First-principles data

LDA run on Hf1 S1 Se1 (C2/m), atomically thin sheet, 1L nanosheet finished: theoretical Eg^dir = 0.716 eV
LDA run on Te2 Zr1 (R-3m), atomically thin sheet, 4-layer finished: cleavage energy = 0.21 J m-2
PET-OMat-S (machine-learned potential) run on Au1 Ba2 N1 Rh1 (P4/mmm) finished: B0 = 59 GPa
PBEsol run on Au1 Ba1 In1 Zn1 (R3m), neutral vacancy on the In sublattice, 32 atoms per supercell finished: mean density of states in a window of roughly ±0.4 eV centred on EF = 0.648 states/eV per atom
HSE06+D3(BJ) run on I2 Pd1 Se6, atomically thin sheet finished: theoretical largest Eg near the Fermi energy = 1.970 eV, theoretical HOMO-LUMO energy gap ΔEHL = 1.970 eV
SOGGA run on As3 Ga2 In3 Sb2(100) (Imm2), d_slab = 4.3 Å finished: theoretical Eg^dir = 0.622 eV
rMS-RPBEl run on Co1 Ga2 Ti1, film with its surfaces parallel to the (001) planes, ~9 Å thick, indexed on the ordered crystal's axes, outermost Ga replaced by Si finished: mean density of states in a window of roughly ±0.2 eV centred on EF = 0.701 states/eV per atom
r2SCAN run on Ag1 Pt1 Sc1 (P4/nmm) finished: mean density of states in a window of roughly ±0.4 eV centred on EF = 0.481 states/eV per atom
TM run on Co6 Si6 Ti1 (P-31m), Sb at the Si position (site 1 of 3), 1 out of 18 (remark: doubtful) finished: total magnetic moment per cell = 1.635 μB
PBEsol run on WIr3Co2 (C2/m), (110) surface, 7.6 Å film finished: mean density of states in a window of roughly ±0.2 eV centred on EF = 1.407 states/eV per atom, spin polarization ratio near the Fermi energy = -24.88 %, largest atomic spin magnetic moment = 1.767 μB
HSE06 run on K1 Nb1 O9 Rb2 Ta2 (P3m1) finished: c11 = 238.4 GPa, c12 = 84.33 GPa, c13 = 46.58 GPa, c33 = 241.3 GPa, c44 = 25.56 GPa, Γ-point frequency of the computational cell's topmost phonon branch = 888.1 1/cm
vdW-DF-C09 run on Fe8 Ir1(100) (I4/mmm), d_slab = 8.5 Å finished: mean density of states in a window of roughly ±0.2 eV centred on EF = 1.115 states/eV per atom, spin polarization ratio near the Fermi energy = -40.51 %, largest atomic spin magnetic moment = 3.111 μB